{"compound": "gaseous GaMe2I", "system": "name: iododimethylgallium", "method": "ωB97M-V//ωB97X-D3(BJ)", "remark": "not checked against measurements", "adiabatic ionization potential [eV]": 8.68, "adiabatic electron affinity (AEA) [eV]": 0.64}
{"compound": "gaseous Co(SiCl3)(CO)3", "system": "name: tricarbonyl(trichlorosilyl)cobalt", "method": "ωB97X-D3(BJ)", "θ_max(C–Co–Si) [°]": 161}
{"compound": "amorphous indium gallium zinc oxide with an atomic ratio of In:Ga:Zn = 2:1:2", "system": "O atom (bonded to 2 In, 1 Ga and 1 Zn; 3.44 Å from the defect) at an O vacancy holding two H (charge 0; as two H on metals; the missing O was bonded to 2 In and 2 Zn; nearest metals In at 2.2 Å, In at 2.2 Å, Zn at 2.6 Å, Zn at 3.1 Å and In at 3.7 Å)", "method": "r²SCAN", "remark": "such values missed their lab check; a learned potential made the glass", "¹⁷O quadrupolar coupling constant C_Q [MHz]": 1.04, "EFG asymmetry parameter η": 0.60}
{"compound": "NF₃ over fluorinated m-HfO₂(001) (7.6 F_br per nm²)", "system": "coverage 0.95 per nm², reacted: split into NO (with O from the surface, unbound) and 3 × F (on Hf), 3 F-N bonds opened", "method": "HSE06-D3//r2SCAN+rVV10", "remark": "not checked against measurements; one of several forms of this termination; the surface is metastable, as it has a lower form; other products may be lower", "energy change on reactive adsorption of the gas-phase molecule (negative if exothermic) [eV]": -4.45}
{"compound": "Si–C bond-breaking reaction of SiF₃-CH₂SiH₃ (a cluster modeling SiC or SiCO) with F⁻ in water", "system": "3 additional explicit water molecules, 1 M etchant, associative pathway, not the lowest path found", "method": "ωB97M-V/C-PCM//B3LYP-D4", "remark": "this method missed its lab check; rough, as a constrained structure stands in for a saddle", "Gibbs free energy barrier at 25 °C (largest rise from the reactants or any preceding minimum) [kJ/mol]": 126.9}
{"compound": "aqueous conversion of [Hf(C2H5O2)(OH)3(H2O)] (distorted octahedral, singlet, ligand bound by 1 alcohol O and 1 alcohol OH, protonated at coordinated alcohol O) to [Hf(C2H5O2)(OH)3(H2O)2] (octahedral, singlet, ligand bound by 1 alcohol O, protonated at alcohol O)", "system": "balanced by liquid water; ligand, in any protonation state: ethylene glycol", "method": "r2SCAN-D4/SMD//B3LYP-D4 with no outer waters", "remark": "not checked against measurements", "ΔG⦵ at 25 °C [kJ/mol]": 4.4}
{"compound": "gas-phase DEA reaction TeBr₄ + e⁻ → TeBr₃ + Br⁻", "method": "CCSD(T)//ωB97X-D3(BJ)", "remark": "not checked against measurements", "thermochemical reaction threshold ΔE(0 K) [eV]": -1.46}
{"compound": "Σ7 (321)[-111] symmetric tilt grain boundary in rock-salt TaC", "method": "LAK + Landauer transport", "remark": "the same calculation in r2SCAN missed its lab check on pure metals' clean boundaries", "areal resistance [fΩ m²]": 1.43, "mean electron reflectivity [%]": 61.3, "Landauer conductance per unit area [×10¹⁵ S/m²]": 0.4299}
{"compound": "the aqueous cleavage of the Si-O bond of Si(OH)2F-OSi(OH)3 (a cluster model of SiO2) by NH3", "system": "3 further explicit waters, etchant at 1 mol/L, associative path", "method": "ωB97M-V/SMD//B3LYP-D4", "remark": "this method missed its lab check", "ΔG(separated reactants → reactant complex) at 25 °C [kJ/mol]": 3.4, "activation free energy from the separated reactants to the first transition state (Si–N bond formation) at 25 °C [kJ/mol]": 32.0, "free-energy difference at 25 °C (first intermediate, an adduct, minus separated reactants) [kJ/mol]": 14.8, "free energy of the second transition state (formation of the Si–O bond) relative to the isolated reactants at 25 °C [kJ/mol]": 57.3, "second-intermediate free energy referenced to the free reactants (adduct, 25 °C) [kJ/mol]": 48.2, "G_rel of the 3rd TS (3 H transfers, T = 25 °C, separated reactants as reference) [kJ/mol]": 84.4}
{"compound": "bare α-Al2O3(1-102)", "system": "recoil ejection of Al from the surface, primary knock-on atom Al, 0.41 Å deeper than the outermost atom, 5 Al–O bonds to the slab, directed along the normal toward vacuum, 1.22 nm² cell, 0 K", "method": "r2SCAN molecular dynamics", "remark": "not checked against measurements; from the kinematics of one elastic head-on hit from behind, so not a sputtering threshold", "lowest helium-ion bombardment energy capable of producing the threshold recoil [eV]": 43.5, "lowest neon-ion bombardment energy capable of producing the threshold recoil [eV]": 20.0, "lowest argon-ion bombardment energy capable of producing the threshold recoil [eV]": 20.4, "lowest krypton-ion bombardment energy capable of producing the threshold recoil [eV]": 26.6, "lowest xenon-ion bombardment energy capable of producing the threshold recoil [eV]": 34.6, "knock-on threshold (incident electron energy) [keV]": 201}
{"compound": "elementary step *SiIN(C(CH₃)(NCH(CH₃)₂))(CH(CH₃)₂) → *SiN(C(CH₃)(NCH(CH₃)₂))(CH(CH₃)₂) + *I on the Co/Si termination of CoSi(100)", "method": "harmonic transition-state theory on optB88-vdW//rev-vdW-DF2", "remark": "the same calculation in rev-vdW-DF2 missed its lab check on barriers", "decadic logarithm of the forward rate coefficient in s⁻¹ at 200 °C": 11.6, "decadic logarithm of the forward rate coefficient in s⁻¹ at 300 °C": 11.9, "decadic logarithm of the forward rate coefficient in s⁻¹ at 400 °C": 12.0, "log10 of the backward rate constant in site⁻¹ s⁻¹ at 300 °C and unit coverages": 12.5}
{"compound": "silanol-terminated alpha-cristobalite SiO₂ (101) surface (4.9 single OH/nm²) after a HF uptake of 3.7 molecules/nm²", "system": "reaction HF(g) → HF(surface, split or whole), 1.63 nm^2 surface supercell", "method": "HSE06//r2SCAN+rVV10", "remark": "not checked against measurements", "mean ΔE_rxn from zero up to this coverage [eV]": -0.81, "interval-averaged reaction energy (coverage from 2.5/nm² to the current coverage) [eV]": -0.50}
{"compound": "reaction Ru(cod)(CO)3(g) + 10 H2(g) → Ru(s) + 3 CO(g) + 8 CH4(g)", "system": "cod: 1,5-cyclooctadiene", "method": "CCSD(T) with measured sublimation enthalpies", "reaction enthalpy at 298 K [eV]": -5.80}
{"compound": "gaseous Ru(dmpd)2", "system": "dmpd: 2,4-dimethylpentadienyl", "method": "ωB97X-D3(BJ)", "electric dipole moment [D]": 2.13}
{"compound": "reaction Cu(hfac)2* + O* → Cu(CF3C(O)CC(CF3)O)(hfac)* + OH* on Cu(111)", "system": "hfac: hexafluoroacetylacetonate", "method": "optB88-vdW//rev-vdW-DF2", "remark": "the same calculation in rev-vdW-DF2 missed its lab check", "E_act vs. separately adsorbed reactants [eV]": 0.82}
{"compound": "gas-phase reaction [YMe3]2 → 2 YMe3", "method": "a collision-limit estimate on r2SCAN-D4//PBE0-D3(BJ)", "remark": "not checked against measurements", "log10 of an upper bound on the high-pressure rate constant in s⁻¹ at 200 °C": -5.3, "log10 of an upper bound on the high-pressure rate constant in s⁻¹ at 300 °C": -1.0, "log10 of an upper bound on the high-pressure rate constant in s⁻¹ at 400 °C": 1.9}